DFT results

r2SCAN meta-GGA predicts that an O vacancy with one H 3.2 Å away (charge 0; as H on metal; the missing O was bonded to 1 In and 2 Ga; the metals nearest to the vacant site are In at 1.6 Å, Ga at 2.0 Å, Ga at 2.7 Å, Ga at 3.5 Å and In at 3.7 Å) in amorphous In-Ga mixed oxide with a molar In-to-Ga ratio of 1:1 (remark: not checked against measurements; a learned potential made the glass; this form is never the stable one in HSE06) has an In, Ga and H hyperfine-induced ESR width (SD of the full spectrum about its centre) of 500.7 mT, an overall ESR hyperfine broadening from In, Ga and H nuclei (standard deviation σ, single dominant nucleus excluded) of 10.4 mT and an unpaired-spin participation ratio relative to the cell size (about 180 atoms) of 0.029. DFT-LDA predicts that rs-Zn<sub>0.67</sub>Mg<sub>0.33</sub>O with 4.17% Si and 4.17% charge-compensating vacancies on the cation sites (stress-free, Zn<sub>28</sub>Mg<sub>16</sub>Si<sub>2</sub>O<sub>48</sub> SQS supercell, one configuration) (remark: not checked against measurements) has an a of 4.180 Å. ωB97M-V//ωB97X-D3(BJ) predicts that gaseous Sb(SMe)3 (name: tris(methanethiolato)antimony) has a proportion of Sb 5p character in the extra electron's orbital in the optimised anion structure of 60 %, a proportion of S 3p character in the extra electron's orbital in the optimised anion structure of 34 % and an RMS orbital radius of the additional electron in the relaxed negative ion of 2.3 Å. rev-vdW-DF2 gives a bilayer of ZrSSe (Se-Zr-S from the bottom) on PtSe<sub>2</sub> in AbC AcB stacking (stacking written from the bottom layer up, anion sites capitalized, lattice mismatch fully accommodated by strain) (remark: not checked against measurements; sensitive to the choice of valence shells) a vertical distance between the nearest atomic planes of adjacent layers of 3.024 Å. r2SCAN meta-GGA gives the 9 O atoms (those within 4 Å of the defect) at an O vacancy (charge +2; the missing O was bonded to 1 In and 2 Zn; nearest metals Zn at 2.0 Å, Zn at 2.4 Å, In at 2.7 Å, Ga at 3.1 Å and Ga at 3.5 Å) in amorphous mixed oxide of indium, gallium and zinc in the atomic proportions 1:1:2 (remark: not checked against measurements; a learned potential made the glass; without the cell's charged background, about 0.2 eV higher per unit of positive charge) a mean O 1s binding energy shift in the initial-state approximation, relative to the same atoms without the defect of 0.13 eV. r2SCAN on HSE06 geometries predicts that the Al<sub>Hf</sub>–Si<sub>Hf</sub> center in monoclinic HfO<sub>2</sub> (q = 0, S = 1/2, approximately C1 symmetry) (remark: a lower, rearranged state exists) has a summed spin population Σρ(Al) of 0.00 electrons, a summed spin population Σρ(Hf) of -0.02 electrons, a summed spin population Σρ(O) of 1.02 electrons and a summed spin population Σρ(Si) of -0.01 electrons. harmonic transition-state theory on rev-vdW-DF2 gives the reaction SiC(CH3)(NCH3)2* → Me-amd* + Si* on Ni/Si-terminated NiSi(010) (axes b < a < c) (Me-amd: N,N'-dimethylacetamidinate) (remark: this method missed its lab check on barriers; the surface itself rearranges; a pose that displaces a surface atom is lower) a log10 of the rate constant of the forward reaction in s⁻¹ at 200 °C of 10.6, a log10 of the rate constant of the forward reaction in s⁻¹ at 300 °C of 11.0 and a log10 of the rate constant of the forward reaction in s⁻¹ at 400 °C of 11.4. PBEsol on HSE06 geometries gives the Sc<sub>Zr</sub>–H<sub>i</sub> center in m-ZrO<sub>2</sub> (charge -1, spin 1/2, about C1 symmetry, nucleus: H with 1 O at 0.98 Å and 1 Sc at 2.27 Å, part of the defect, 2.6 Å from the atom with the most spin) (remark: this charge is never the stable one) an isotropic hyperfine constant a of the ¹H nucleus of -1.14 MHz, a ¹H dipolar hyperfine coupling T (A∥ = a<sub>iso</sub> + 2T) of -2.70 MHz and a N↑ − N↓ in the atom's Voronoi cell of 0.051 electrons. RPBE//rev-vdW-DF2 gives Si<sub>2</sub>H<sub>6</sub>* decomposition to 2 SiH<sub>3</sub>* on the (110) surface of molybdenum already carrying 2.3 cyclopentadienyl (Cp) groups per square nanometer (lateral cell area: 1.75 nm²) (remark: an adsorbed state may be short-lived; it may split as it lands; the path may rise further; only an estimate, as no saddle converged; the reactant is unbound in this method, so this means little) an intrinsic activation energy of the surface step, from the adsorbed reactant of 0.30 eV. DD-r2SCAN gives the point defect Ag<sub>Zn</sub> in zinc-blende ZnSe (lowest-energy structure taken separately for each charge) (remark: not checked against measurements) an Ω<sub>rel</sub> at q = 0 of 6.6 Å^3, a minimum dE_f/dε over defect orientations for biaxial tensile strain in the (001) plane, charge state 0 of -75 meV/%, a biaxial strain coefficient of the defect formation energy ((001) plane, tensile positive), highest value over all orientations, charge state 0 of 3 meV/%, a minimum ∂E<sub>form</sub>/∂ε over orientations, uniaxial tension along [110] with lateral relaxation, charge state 0 of -38 meV/% and a strain sensitivity of the defect formation energy under [110] uniaxial tensile stress, signed maximum over orientations (q = 0) of 2 meV/%. DD-PBE0 on HSE06 geometries predicts that the Hf<sub>Si</sub>–V<sub>N</sub> center in β-Si<sub>3</sub>N<sub>4</sub> (charge -2, spin 1/2, on the N site with 3 Si at a mean 1.74 Å, about Cs symmetry, nucleus: Hf with 3 N at 2.06 to 2.07 Å, part of the defect and with the most spin) (remark: hardly checked against measurements for such a metal; the orbital term is left out, and may be large; the isotropic part lacks core polarization) has an isotropic hyperfine coupling constant of ¹⁷⁷Hf of -8.45 MHz and a ¹⁷⁷Hf anisotropic hyperfine parameter b (A∥ = a + 2b) of 16.3 MHz. PBE0-D3(BJ)/SMD//B3LYP-D4 gives hydrolysis of SiH<sub>2</sub>(OH)–GeH<sub>3</sub> (a cluster mimicking SiGe) at the Si–Ge bond promoted by NH<sub>3</sub>(aq) (3 additional explicit water molecules, 1 M etchant, associative mechanism) (remark: this method missed its lab check; the change with temperature is unreliable; ωB97M-V's barriers for Ge and SiGe are far above those from measured etch rates) a lg(k/s⁻¹) per bond from Eyring theory at 80 °C and c(etchant) = 1 mol/L of 4.8.